Computed values

Within r²SCAN, an ordered alloy formed by replacing 1 out of every 16 Si atoms with Te in elemental silicon (Fd-3m, no. 227) (charge-neutral Si$_{15}$Te cell with F-43m symmetry) is found to have a mean lattice constant a (of the host's cell) of 5.502 Å and a volume change per Te atom (from the pure host) of 11.1 Å³.

Yb dopant on the Al sublattice at the (10-10)-plane 180° domain wall in wurtzite AlN (inversion boundary IDB* with zigzag structure, defect with q = 0, periodic wall area 93 Å² per defect) was studied in HSE06 on r2SCAN+rVV10 geometries (remark: not checked against measurements), where its binding energy to the wall (positive if they attract) equals 0.050 eV and its size of its energy difference between the two domains equals 0.000 eV.

The etch step (*O)SiF3 + CF2(g) → SiF3-CF2-*O (CF2 inserting into the Si-O back bond; once the site has reacted with 2 HF) on hydroxylated (101) face of α-cristobalite (SiO$_{2}$) bearing 4.9 Q³ silanols per nm² (simulation cell of 1.63 nm²) was studied in HSE06-D3(BJ)//r2SCAN+rVV10 with a CCSD(T) cluster correction (remark: not checked against measurements), where its adsorption energy before reaction (negative if bound) equals -0.33 eV and its reaction energy (from the separated reactants to the product) equals -0.47 eV.

Within RPBE//rev-vdW-DF2, an adlayer of RuCp on Ru(10-15) (in-plane cell area 1.35 nm²) (remark: not checked against measurements) is found to have a mean formation energy per adsorbate (0.7 per nm², against Ru(s), CH4(g) and H2(g)) of 5.29 eV, a mean formation energy per adsorbate (1.5 per nm², against Ru(s), CH4(g) and H2(g)) of 5.59 eV, a mean formation energy per adsorbate (2.2 per nm², against Ru(s), CH4(g) and H2(g)) of 5.64 eV, a mean formation energy per adsorbate (3.0 per nm², against Ru(s), CH4(g) and H2(g)) of 5.79 eV and a mean formation energy per adsorbate (4.4 per nm², against Ru(s), CH4(g) and H2(g)) of 6.93 eV.

the reaction CH$_{2}$OH* → CH$_{2}$* + OH* on Al-terminated γ-TiAl(110) was studied in harmonic transition-state theory on optB88-vdW//rev-vdW-DF2 (remark: the same calculation in rev-vdW-DF2 missed its lab check on barriers), where its log10 of the forward rate constant in s⁻¹ (200 °C) equals 8.5, its log10 of the forward rate constant in s⁻¹ (300 °C) equals 9.2, its log10 of the forward rate constant in s⁻¹ (400 °C) equals 9.8 and its log10 of the backward rate constant in s⁻¹ (300 °C, per site at unit coverages) equals -7.5.

Within r2SCAN with HSE06 band edges + a polaron self-interaction correction, a calcium substitutional on silicon ($\mathrm{Ca_{Si}}$) in disilicon dinitride oxide (Cmc2$_{1}$, no. 36) (remark: the host's gap may be too narrow; the carriers probably lie mostly on the host's atoms) is found to have a transition level above valence band (-1/-2) of 2.90 eV and a transition level below conduction band (-1/-2) of 3.71 eV.

Within r2SCAN + T-matrix and Boltzmann transport, a molybdenum substitutional on carbon ($\mathrm{Mo_{C}}$) in zincblende carborundum (defect charge +2, Mo in a relaxed off-site position, scattering by free carriers excluded, 1e20 defects per cm³) (remark: this method missed its lab check on dopants that give free carriers; the defect's scattering is probably a little low; may not be converged in the phonon mesh) is found to have a lattice thermal conductivity at 200 K of 211 W/(m K), a lattice thermal conductivity at 400 K of 133 W/(m K) and a lattice thermal conductivity at 600 K of 100 W/(m K).

Within r2SCAN+rVV10, a freestanding (011)-oriented Hf$_{0.5}$Zr$_{0.5}$O$_{2}$ thin film 8 cation layers thick, cut from the ferroelectric orthorhombic Pca2_1 phase (c-axis polarization, plane-by-plane Hf/Zr alternation, 1×2 surface supercell, 1 extra O²⁻ on the positive surface and as many missing from the negative surface per 75 Å²) (remark: not checked against measurements; rough, as the bare film leaves this phase) is found to have an energy change from the bare film (per pair of charges put on the faces, negative if favorable) of 1.998 eV.